Formula, System, Method, Remark, Result
"SiMe3(NMe2) adsorbed on fluorinated monoclinic HfO2(001), with 7.6 bridging F per nm²", "coverage 0.95 per nm², intact", r²SCAN+rVV10, "not checked against measurements; one of several forms of this termination; the surface is metastable, as it has a lower form", E_ads (negative for stable adsorption) -1.32 eV
Ta(OEt)5 adsorbed on α-cristobalite SiO2(101) with 4.9 single silanols per nm², "coverage 0.61 per nm², intact", rev-vdW-DF2//r²SCAN+rVV10, "the same calculation in r2SCAN+rVV10 missed its lab check; counts from the monomer, though the vapour can be largely dimers", E_ads (negative for stable adsorption) -1.43 eV
"SiMe2(OMe)2 adsorbed on hydroxylated α-Al2O3(0001), with 15.3 bridging OH per nm²", "coverage 0.73 per nm², intact", ωB97M-V//r²SCAN+rVV10, not checked against measurements, E_ads (negative for stable adsorption) -0.83 eV
SiH4 on Si(100)-(2×1) with each dimer atom capped by a single Cl, "coverage 0.85 per nm², intact", RPA+rSE@PBEsol//r²SCAN+rVV10, not checked against measurements, E_ads (negative for stable adsorption) -0.14 eV
"SiMe2(NMe2)2 adsorbed on Ru(0001), with a quarter layer of O in hcp hollows (2×2)", "coverage 0.99 per nm², intact", vdW-DF2, not checked against measurements, E_ads (negative for stable adsorption) -0.96 eV
CH3(ad) on Mo(110) precovered with the same species at an areal density of 7.1 nm⁻², 1.12 nm² cell, optB88-vdW//rev-vdW-DF2, the same calculation in rev-vdW-DF2 missed its lab check on clean surfaces, adsorption energy (negative values indicate binding) -1.83 eV; coverage-induced change in adsorption energy from the clean surface (positive if weaker) 0.74 eV
CH2CHOH/W(110) adsorption system, -, r²SCAN+rVV10//rev-vdW-DF2, the same calculation in rev-vdW-DF2 missed its lab check, adsorption energy (negative values indicate binding) -2.34 eV; E_f [CH4(g)/H2O(g)/H2(g) reference] 0.94 eV